- interstitial H near the interfaces of HfO$_2$ over SiO$_2$ on Si(110), 1.7 Å into the amorphous SiO2 from interface 4, the lower (110) face of Si against SiO2, bonded to 1 O at charge +1, bonded to 2 Hf at charge -1: HSE06 (remark: one site in one model; its depth differs with its charge; this method missed its lab check) +1/-1 CTL with respect to the VBM of Si 0.92 eV, (+1/-1) charge transition level below the CBM of Si 0.20 eV, E(+1/-1) − E$_V$, with E$_V$ of amorphous HfO$_2$ 3.51 eV, (+1/-1) charge transition level below the CBM of amorphous HfO$_2$ 2.04 eV, E(+1/-1) − E$_V$, with E$_V$ of amorphous SiO$_2$ 4.40 eV, (+1/-1) charge transition level below the CBM of amorphous SiO$_2$ 3.07 eV
- interstitial H near the interface of Si4O5N2 on Si(001), 4.3 Å into the amorphous Si4O5N2 from interface 1, bonded to 1 N at charge +1, bonded to 1 Si at charge -1: TASK (remark: one site in one model; one charge is only metastable; the same calculation in HSE06 missed its lab check) +1/0 CTL with respect to the VBM of Si 1.27 eV, 0/-1 CTL with respect to the VBM of Si -0.54 eV
- Si vacancy defect near the (001) Si/Si$_3$N$_4$ interface, 5.5 Å into the Si from interface 2, at a site bonded to 4 Si: r²SCAN (remark: one site in one model; one charge is only metastable; the same calculation in HSE06 missed its lab check) 0/-1 CTL with respect to the VBM of Si 0.78 eV, -1/-2 CTL with respect to the VBM of Si 1.05 eV
- silicon dangling bond with three oxygen back bonds near the interface between SiO$_2$ and Si(111) (model 2), 1.2 Å into the amorphous SiO2 from interface 1: HSE06 (remark: one site in one model; one charge is only metastable; a nearby site is lower; a lower state of another sort isn't counted; this method missed its lab check) 0/-1 CTL with respect to the VBM of Si 1.57 eV, (0/-1) charge transition level below the CBM of Si -0.44 eV, E(0/-1) − E$_V$, with E$_V$ of amorphous SiO$_2$ 5.34 eV, (0/-1) charge transition level below the CBM of amorphous SiO$_2$ 2.13 eV
- a Si vacancy near the interface of HfO2 on Si(001), 0.3 Å into the Si from interface 1, the upper (001) face of Si against HfO2, at a site bonded to 2 O + 2 Si: HSE06 (remark: one site in one model; includes a wider rearrangement of the stack; not converged with the cell's size; this method missed its lab check) 0/-2 CTL with respect to the VBM of Si 1.13 eV, (0/-2) charge transition level below the CBM of Si 0.00 eV, E(0/-2) − E$_V$, with E$_V$ of amorphous HfO$_2$ 3.30 eV, (0/-2) charge transition level below the CBM of amorphous HfO$_2$ 2.25 eV
- O vacancy near the interface of Hf$_{0.5}$Zr$_{0.5}$O$_2$/SiO$_2$ on Si(001), 0.1 Å into the amorphous Hf0.5Zr0.5O2 from interface 3, the second interface of SiO2 with Hf0.5Zr0.5O2, at a site bonded to 1 Si + 1 Zr: r²SCAN (remark: one site in one model; one charge is only metastable; the same calculation in HSE06 missed its lab check) +1/0 CTL with respect to the VBM of Si -1.29 eV
- a Si dangling bond (backed by two Si and one O) near the interface of ZrO2/SiO2 on Si(001), 0.5 Å into the Si from interface 4, the lower (001) face of Si against SiO2: TASK (remark: one site in one model; one charge is only metastable; the same calculation in HSE06 failed its lab check) +1/0 CTL with respect to the VBM of Si -0.17 eV
- near-interface H interstitial in Si$_2$N$_2$O/Si(001), 4.5 Å into the amorphous Si2N2O from interface 2, bonded to 1 N at charge +1, bonded to 2 Si at charge -1: HISS (remark: one site in one model; a metastable level in HSE06; the same calculation in HSE06 missed its lab check) 0/-1 CTL with respect to the VBM of Si 0.12 eV